{"compound": "NiSi2", "space_group": "No. 225", "system": "+4.5% shear strain between [110] and [001]", "method": "HISS", "calculated band gap [eV]": 0.00}
{"compound": "Ni2PdCu3P6", "space_group": "No. 148", "method": "DFT-PBEsol", "density of states within about 0.4 eV of the Fermi level [states/eV per atom]": 0.378, "shear modulus (Hill average) [GPa]": 28.14, "Young's modulus (Hill average) [GPa]": 79.26, "highest zone-centre vibration of the computed cell [cm⁻¹]": 346.3, "energy of mixing from NiCuP2 and PdCuP2 in the P-3m1 structure [meV/atom]": 13.18, "Poisson's ratio (Hill average)": 0.408}
{"compound": "WNb2Mo3", "space_group": "No. 38", "method": "DFT-PBEsol", "volume [Å³/atom]": 16.0}
{"compound": "GaAl4AsSb4", "space_group": "No. 160", "system": "-3% biaxial strain in the (0001) plane", "method": "DFT-PBEsol", "lattice constant a [Å]": 4.162, "lattice constant c [Å]": 53.39, "density [g/cm³]": 4.600, "mean distance to the nearest neighbour [Å]": 2.564, "shortest distance from Al to its first shell of neighbours [Å]": 2.457, "longest distance from Al to its first shell of neighbours [Å]": 2.655}
{"compound": "NbCdGa2", "space_group": "No. 123", "method": "hybrid DFT (HSE06)", "lowest optical phonon at the zone centre (negative if imaginary) [cm⁻¹]": 119.1}
{"compound": "SiTe2", "space_group": "No. 72", "method": "PET-OMat-S+D3(BJ) (machine-learned potential)", "volume [Å³/atom]": 32.5}
{"compound": "NaNbOCl4", "space_group": "No. 5", "method": "HSE06+D3(BJ)", "remark": "without LO-TO splitting", "top optical phonon [cm-1]": 745}
{"compound": "Sc2Zr2Cd", "space_group": "No. 139", "method": "MACE-MPA-0 (machine-learned potential)", "energy of formation [eV/atom]": -0.12}
{"compound": "palmierite-type Ba3Nb2O8", "space_group": "No. 166", "system": "-2.4% biaxial strain in the (0001) plane", "method": "SevenNet-l3i5 (machine-learned potential)", "energy relative to the unstrained cell [meV/atom]": 5.678, "mean in-plane stress, positive in tension [GPa]": -2.133}
{"compound": "Fe2Co2Al", "space_group": "R-3m", "method": "PBEsol+SOC", "net moment [μB/atom]": 1.55}
{"compound": "GeAlSbSe", "space_group": "No. 156", "method": "r2SCAN+D3(BJ)", "density [g/cm³]": 4.527, "mean distance to the nearest neighbour [Å]": 2.490, "lattice constant a [Å]": 3.935, "lattice constant c [Å]": 8.217, "mean distance from the Al site to its 4 nearest neighbours [Å]": 2.473}
{"compound": "wurtzite HgS", "space_group": "No. 186", "method": "PET-MAD-S 1.6+D3(BJ) (machine-learned potential)", "energy relative to the zinc blende structure [meV/atom]": -1.09}
{"compound": "TaNbMo2P4", "space_group": "No. 38", "method": "DFT-PBEsol", "density of states within about 0.2 eV of the Fermi level [states/eV per atom]": 0.448, "shear modulus (Hill average) [GPa]": 134.9, "Young's modulus (Hill average) [GPa]": 336.2, "Poisson's ratio (Hill average)": 0.246, "longitudinal speed of sound in a polycrystal [km/s]": 6.959, "transverse speed of sound in a polycrystal [km/s]": 4.041}
{"compound": "Mg2HgZn2S5", "space_group": "No. 160", "method": "DFT-PBEsol", "remark": "without LO-TO splitting", "top optical phonon [cm-1]": 397}
{"compound": "Na2CaCl4", "space_group": "C2/m", "method": "vdW-DF3-opt2", "volume [Å³/atom]": 25.3}
{"compound": "1T-VTe2", "method": "DFT (LDA)", "density of states within about 0.2 eV of the Fermi level [states/eV per atom]": 0.868, "mean Fermi velocity [10⁵ m/s]": 2.484, "spin polarisation near the Fermi level [%]": 7.02, "largest spin moment on one atom [μB]": 0.675}
{"compound": "Cs5AuO2Te", "space_group": "P4/mmm", "method": "DFT (r2SCAN)", "lowest optical phonon at the zone centre (negative if imaginary) [cm⁻¹]": 33.46}
{"compound": "antiferroelectric KCN", "system": "+4.5% shear strain between [001] and [100]", "method": "hybrid DFT (HSE06)", "calculated band gap [eV]": 6.92}
{"compound": "Al3P2Sb", "space_group": "No. 119", "system": "-2% biaxial strain in the (001) plane", "method": "DFT (r2SCAN)", "energy relative to the unstrained cell [meV/atom]": 7.224, "mean in-plane stress, positive in tension [GPa]": -2.548}
{"compound": "TiNbSb", "space_group": "No. 139", "method": "hybrid DFT (HSE06)", "density of states within about 0.2 eV of the Fermi level [states/eV per atom]": 0.487}
{"compound": "MoZr2Se3Te3", "space_group": "No. 8", "method": "DFT (r2SCAN)", "remark": "not the ground state; doubtful: it includes the strain energy of another functional's geometry", "energy of formation [eV/atom]": -0.94}
{"compound": "Cd4SSeTe2", "space_group": "No. 160", "system": "at 3 GPa", "method": "DFT-PBEsol", "density of states within about 0.2 eV of the Fermi level [states/eV per atom]": 0.260}
{"compound": "HfSc3In4", "space_group": "No. 139", "method": "DFT-PBEsol", "bulk modulus [GPa]": 83}
{"compound": "Zr3SSeTe4", "space_group": "No. 156", "system": "+1% biaxial strain in the (0001) plane", "method": "DFT (LDA)", "density of states within about 0.2 eV of the Fermi level [states/eV per atom]": 0.284, "energy relative to the unstrained cell [meV/atom]": 1.693, "mean in-plane stress, positive in tension [GPa]": 1.052}
{"compound": "KMg4SbBi2", "space_group": "No. 123", "system": "+1.6% uniaxial strain along [001]", "method": "PBEsol+D3(BJ)", "lowest optical phonon at the zone centre (negative if imaginary) [cm⁻¹]": 44.17}
{"compound": "Na3TeO3F3", "space_group": "No. 146", "system": "at 6 GPa", "method": "HSE06+BSE", "binding energy of the lowest direct exciton [eV]": 2.289, "energy of the lowest bright exciton [eV]": 2.854, "refractive index at 589 nm with excitons": 1.668}
{"compound": "ZrFe3Co2", "space_group": "No. 44", "method": "DFT-PBEsol", "energy of formation [eV/atom]": -0.16}
{"compound": "Mg2PdAuAl", "space_group": "C2/c", "method": "DFT-PBEsol", "energy of formation [eV/atom]": -0.57}
{"compound": "Ga4NPSbAs", "space_group": "I-4", "method": "DFT-PBEsol", "calculated smallest direct gap [eV]": 0.586}
{"compound": "BaCaAs2", "space_group": "P-6m2", "system": "-1% uniaxial strain along [1-100]", "method": "DFT-PBEsol", "lowest optical phonon at the zone centre (negative if imaginary) [cm⁻¹]": 94.83}
{"compound": "CaPdAu4", "space_group": "F-43m", "method": "PET-OMAD-S (machine-learned potential)", "energy of formation [eV/atom]": -0.39}
{"compound": "SrZnAl2O5", "space_group": "No. 5", "method": "optB88-vdW", "calculated smallest direct gap [eV]": 2.924}